DFT results

With r2SCAN, we obtain for an O atom (bonded to 4 Zn at 1.88 to 2.06 Å) in reduced-density amorphous InGaZnO4 (ρ = 5.24 g cm⁻³) (defect-free, quenched sample 5) (remark: such values missed their lab check; a learned potential made the glass) a quadrupole coupling C_Q of ¹⁷O of 1.18 MHz and a field-gradient asymmetry η of 0.33.